Calculations on the (102) surface of MnPt (space group P4/mmm) with r2SCAN meta-GGA yield a surface energy per unit area of 2.07 J m⁻².

Calculations on the orthorhombic Ag2Se2SnTe (010) surface (space group Cmc21) with r2SCAN+rVV10 (remark: perhaps lowered by a distortion) yield a surface energy per unit area of 0.31 J m⁻².

With r2SCAN+rVV10, we obtain for the hexagonal InY2 (11-20) surface (space group P63/mmc) a surface energy per unit area of 1.10 J m⁻².

With GGA-PBEsol, we obtain for the tetragonal B2C2Dy (101) surface (space group P4/mbm) a surface energy per unit area of 2.04 J m⁻².

With r2SCAN+rVV10, we obtain for the orthorhombic Au3Ca2In5 (011) surface (space group Cmc21) a surface energy per unit area of 1.01 J m⁻².

Calculations on the rhombohedral N4SrZr3 (01-15) surface (space group R-3m) with r2SCAN meta-GGA yield a surface energy per unit area of 1.44 J m⁻².

With r2SCAN meta-GGA, we obtain for the monoclinic O5Ru2 (310) surface (space group C2/c) a surface energy per unit area of 1.17 J m⁻².

With r2SCAN meta-GGA, we obtain for the cubic ordered Cd0.25Zn0.75Se (210) surface (space group P-43m) a surface energy per unit area of 0.51 J m⁻².